Calculated properties

r2SCAN ΔSCF on r2SCAN+rVV10 geometries predicts that a Ti atom (bonded to 4 Cl, and to O of the surface) of intact adsorbed TiCl4 on F-terminated amorphous Al$_{2}$O$_{3}$ (7.2 F nm⁻²) (0.90 nm⁻² coverage) (remark: not checked against measurements; one small patch, and a learned potential made the glass; the surface is metastable, as it has a lower form; partly dissociated, with a bond stretched by over 18%; a bond of the surface opens; less sure, as electrons probably drifted into a level that the hole pulls down; less sure for a transition metal in a compound) has a titanium 2p3/2 core-electron binding energy shift (ΔCEBE) from Ti bonded to 4 Cl in gaseous TiCl$_{4}$ of -0.69 eV and a final-state relaxation contribution to the Ti 2p3/2 chemical shift from titanium bonded to 4 chlorine atoms in the free TiCl$_{4}$ molecule of -0.90 eV.

harmonic transition-state theory on optB88-vdW//rev-vdW-DF2 predicts that Al(C$_{2}$H$_{5}$)$_{3}$Cl(a) → Al(C$_{2}$H$_{5}$)$_{3}$(a) + Cl(a) on the Al-terminated (110) face of Al$_{3}$Ta (remark: the same calculation in rev-vdW-DF2 missed its lab check on barriers; the barrier may be too low, as DFT didn't follow the whole path) has a log10 of the forward rate constant in s⁻¹ at 200 °C of 8.2, a log10 of the forward rate constant in s⁻¹ at 300 °C of 9.1, a log10 of the forward rate constant in s⁻¹ at 400 °C of 9.8 and a log10 of the reverse rate constant in s⁻¹ at 300 °C, per site at unit coverages of 9.2.

r2SCAN+rVV10 predicts that P21/c HfO$_{2}$ doped with 12.5% Si on cation sites, the dopants filling adjacent cation planes in turn perpendicular to the b axis of the polar phase (fully relaxed Hf$_{28}$Si$_{4}$O$_{64}$ supercell) (remark: not checked against measurements; the monoclinic phase is strongly distorted) has a shortest lattice parameter of the pseudocubic cell of 4.996 Å, an intermediate axis length of the pseudocubic unit cell of 5.065 Å and a longest pseudocubic lattice parameter of 5.334 Å.

scalar-relativistic r2SCAN predicts that the Nb–Ba pair (neutral atoms, isolated) (spin treatment: unrestricted, state: lowest found) has an expectation value of the S² operator with the atoms 2.4 Å apart of 9.04 and an expectation value of the S² operator with the atoms 2.6 Å apart of 9.26.

ωB97X-D3(BJ) predicts that gaseous ZrCpBr3⁺ (doublet, cation of: tribromo(cyclopentadienyl)zirconium) has a minimum Hirshfeld spin population on any Br atom of 0.02 and a maximum Hirshfeld spin population ρ$_{s}$(Br) of 0.25.

harmonic transition-state theory on RPBE//rev-vdW-DF2 predicts that AlH$_{2}$I(ads) → AlH$_{2}$(ads) + I(ads) on NiAl(110) with mixed Al/Ni termination has a log10 of the forward rate constant in s⁻¹ at 200 °C of 10.4, a log10 of the forward rate constant in s⁻¹ at 300 °C of 10.8, a log10 of the forward rate constant in s⁻¹ at 400 °C of 11.1, a log10 of the reverse rate constant in s⁻¹ at 300 °C, per site at unit coverages of 11.1 and a log₁₀ of the surface reaction probability per collision from the gas phase at 300 °C of 0.0.

transition-state theory on rev-vdW-DF2//r2SCAN+rVV10 predicts that the reaction [C2H3O2]* + Ru(EtCp)2 → EtCp* + [C2H3O2]Ru(EtCp) (Ru(EtCp)2 = bis(ethylcyclopentadienyl)ruthenium) at a full inhibitor layer of acetic acid (bound by AcOH + OH* → C2H3O2* + H2O; 3.4 per nm²), less one molecule per cell, on amorphous WO$_{3}$ with 4.1 OH/nm² (model of the native oxide on W) (lateral cell area 1.46 nm², under 10 Pa of gas) (remark: not checked against measurements; a higher saddle may lie on the way; an inhibitor lifts off the surface, over an unknown barrier; from a constrained structure, not a true saddle; its electronic state is in doubt; may be too low, as electrons probably enter the slab's coarsely sampled conduction band; one patch of a glass that a learned potential made; with estimated vibrations) has a log10(net TOF / s⁻¹) at 150 °C, without competing reactions of -31.3, a log10(net TOF / s⁻¹) at 250 °C, without competing reactions of -24.7 and a log10(net TOF / s⁻¹) at 350 °C, without competing reactions of -20.2.

r2SCAN predicts that Ti at the coincidence interface of Mo(001) with TiN(001) (substituting for Mo 1.8 Å from the interface plane, one solute atom per 0.79 nm², matched at 8:9 surface cells, rotated by 45°, TiN strained by -0.7% and -0.7%) (remark: not checked against measurements; an idealized interface, with no sites tried inside the TiN) has a segregation energy relative to a substitutional site in bulk Mo (negative = favorable segregation) of 0.45 eV.